Calculated properties

* monoclinic HfO2 (P21/c, #14), aluminum substituting for hafnium next to aluminum substituting for hafnium (AlHf–AlHf), charge -1, spin 1/2, about C1 symmetry, nucleus: O with 1 Al at 1.85 Å and 2 Hf at 2.17 to 2.20 Å, 2.38 Å from the atom with the most spin: r²SCAN on HSE06 geometries (remark: this charge is never the stable one; in a test radical the isotropic part was over 25% off the all-electron value) ¹⁷O A_iso -52.3 MHz, uniaxial hyperfine constant b of the oxygen-17 nucleus (A∥ = a + 2b) -36.0 MHz
* HfZrO4 (Pc, #7), gold substituting for hafnium (AuHf), polar orthorhombic phase, Hf and Zr in alternate (001) planes, charge -2, spin 1/2, about C1 symmetry, nucleus: O with 1 Hf at 2.01 Å, 1 Zr at 2.10 Å and 1 Au at 2.16 Å, 2.16 Å from the atom with the most spin: PBEsol on HSE06 geometries ¹⁷O A_iso -61.1 MHz, uniaxial hyperfine constant b of the oxygen-17 nucleus (A∥ = a + 2b) -18.2 MHz, ¹⁷O CQ -4.25 MHz, N↑ − N↓ in the atom's Voronoi cell 0.119 electrons
* baddeleyite (ZrO2), chlorine substituting for oxygen next to silicon substituting for zirconium (ClO–SiZr), charge 0, spin 1/2, on the O site with 3 Zr at a mean 2.09 Å, about C1 symmetry, nucleus: O with 4 Zr at 2.14 to 2.30 Å, 3.83 Å from the atom with the most spin: PBEsol on HSE06 geometries (remark: this charge is never the stable one) ¹⁷O A_iso 0.17 MHz, uniaxial hyperfine constant b of the oxygen-17 nucleus (A∥ = a + 2b) -3.06 MHz, ¹⁷O CQ -0.56 MHz, N↑ − N↓ in the atom's Voronoi cell 0.031 electrons
* sapphire (Al2O3), zinc substituting for aluminum next to zirconium substituting for aluminum (ZnAl–ZrAl), charge +1, spin 1/2, about C1 symmetry, nucleus: O with 3 Al at 1.86 to 1.94 Å and 1 Zn at 2.20 Å, 2.7 Å from the atom with the most spin: r²SCAN on HSE06 geometries (remark: in a test radical the isotropic part was over 25% off the all-electron value) ¹⁷O A_iso -5.17 MHz, uniaxial hyperfine constant b of the oxygen-17 nucleus (A∥ = a + 2b) -5.18 MHz
* low quartz (SiO2), tin substituting for silicon next to tin substituting for silicon (SnSi–SnSi), charge -1, spin 1/2, about C1 symmetry, nucleus: O with 1 Si at 1.60 Å and 1 Sn at 1.97 Å, 3.86 Å from the atom with the most spin: DD-PBE0 on HSE06 geometries (remark: a lower, rearranged state exists) ¹⁷O A_iso -78.3 MHz, uniaxial hyperfine constant b of the oxygen-17 nucleus (A∥ = a + 2b) -14.6 MHz, ¹⁷O CQ -4.85 MHz, N↑ − N↓ in the atom's Voronoi cell 0.094 electrons
* MgO (Fm-3m), B on Mg's site next to F on O's site, charge -1, spin 1/2, about Cs symmetry, nucleus: O with 6 Mg at 2.09 to 2.13 Å, 3.02 Å from the atom with the most spin, mean of 2 alike: r²SCAN on HSE06 geometries (remark: in a test radical the isotropic part was over 25% off the all-electron value) ¹⁷O A_iso -15.9 MHz, uniaxial hyperfine constant b of the oxygen-17 nucleus (A∥ = a + 2b) -1.64 MHz